Calculations on Ge substituted at the Zr position in non-crystalline Ru50Zr50 (site-averaged) with PBEsol on r²SCAN geometries (remark: not checked against measurements; a learned potential made the glass; only 1 site gave a value; sites were chosen for an easy hop of the host's atom) yield a binding energy to a neighboring Zr vacancy (positive = attractive) of 0.13 eV and a ΔE‡ for the hop into a neighboring Zr vacancy of 0.25 eV. With PBEsol on r²SCAN geometries, we obtain for Be on Zr's site in amorphous ZrB2 (mean over sites) (remark: not checked against measurements; a learned potential made the glass; some hops differ from the host atom's; sites were chosen for an easy hop of the host's atom) a binding energy to a neighboring Zr vacancy (positive = attractive) of 0.18 eV and a Q − Q_self for the vacancy hop, with Zr as the self-diffusing atom (barrier difference less binding) of -1.36 eV.